Q: What does r²SCAN+rVV10 give for a surface Si atom (bonded to 4 O, and to O of the adsorbate; 1.0 Å below the adsorbate-free surface's top heavy atom) beside intact adsorbed H2O2 on dried amorphous SiO2, with strained, exposed Si and 1.4 free OH per nm² (coverage 0.69 per nm²) (remark: one small patch, and a learned potential made the glass; the surface is metastable, as it has a lower form)?
A: The minimum bond distance r<sub>min</sub>(Si–O) is 1.66 angstrom, the d<sub>max</sub>(Si–O) is 1.80 angstrom and the substrate–adsorbate bond distance d(Si–O) is 1.82 angstrom.